Computed values

With r2SCAN with half a core hole, we obtain for an O atom (neighbours Ga at 1.91 Å (which has 4 O), Ga at 1.94 Å (4 O), In at 2.20 Å (5 O), Zn at 2.24 Å (4 O); 3.59 Å from the defect) at an O vacancy (charge 0; the missing O was bonded to 1 In, 1 Ga and 2 Zn; nearest metals Ga at 1.7 Å, Zn at 1.8 Å, Zn at 2.3 Å, In at 2.4 Å and Zn at 3.2 Å) in InGaZnO$_4$ (amorphous) (1 eV smearing, energy calibration from the experimental ZnO peak position) (remark: not checked against measurements; a learned potential made the glass) an O K-edge XAS peak cross-section (1st of 3 peaks) of 1.37 Mb, a σ$_{abs}$ at O K-edge peak 2 of 3 of 1.18 Mb and an absolute height of the 3rd of 3 oxygen K-edge absorption peaks of 0.48 Mb.